First-principles data

Task: estimate the the study of a defect (r²SCAN+rVV10, against HSE06's band edges) result for the H_{i} defect in Ca2BiI [R-3m].
Answer: defect formation energy E_f (EF at midgap, most favorable chemical potentials) 1.08 eV and H⁺ interstitial formation energy at the valence band edge 0.96 eV

Q: What does the study of a defect (r²SCAN+rVV10, against HSE06's band edges, with one trapped carrier's self-interaction removed) give for the Na_{Cd} defect in thallium cadmium chloride (TlCdCl3) [Cmcm]?
A: The defect formation energy E_f (EF at midgap, most favorable chemical potentials) is -0.38 eV.

Q: What does the study of a defect (r²SCAN, against HSE06's band edges) give for As on Se's site in Y2MgSe4 [Fd-3m]?
A: The defect formation energy E_f (EF at midgap, most favorable chemical potentials) is 1.60 eV.

Task: estimate the the study of a defect (r²SCAN+rVV10, against HSE06's band edges) result for the Sb_{Te} defect in Sr8(CN2)Te7 [R-3m].
Answer: defect formation energy E_f (EF at midgap, most favorable chemical potentials) 0.45 eV, defect PL peak position 1.14 eV and classical barrier for nonradiative carrier capture 0.80 eV